Simulation summary

Crystal; Symmetry; Case; Method; Remark; Principal ¹³⁷Ba hyperfine value (smallest in size) [MHz]; Principal ¹³⁷Ba hyperfine value (middle in size) [MHz]; Principal ¹³⁷Ba hyperfine value (largest in size) [MHz]
monoclinic HfO2; P21/c; Ba–Ti defect pair (Ba(Hf)–Ti(Hf)), charge -1, spin 1/2, about C1 symmetry, nucleus: Ba with 8 O at 2.37 to 3.14 Å, part of the defect, 4.39 Å from the atom with the most spin; hybrid DFT (HSE06); "this charge is never the stable one; the isotropic part lacks core polarization"; 34.3; 34.8; 78.4